Calculated properties

We ran r2SCAN+D3(BJ) on Hf2ZrS3Se3 (P3m1) (+1.5% biaxial strain in the (0001) plane, other dimensions held) and found that its CBM effective mass is 0.55 m0.

When Sn3Ge3N8 (R3) is calculated with DFT-PBEsol (remark: doubtful), the length of lattice vector a is 10.06 angstrom.

We ran DFT-PBEsol on Pb2In (I4/mmm) and found that its cell volume per atom is 28.6 Å³ per atom.

We ran MACE-MPA-0 (machine-learned potential) on CaMg4Sc (P-6m2) and found that its lowest zone-centre optic mode frequency (negative when imaginary) is 81.14 1/cm.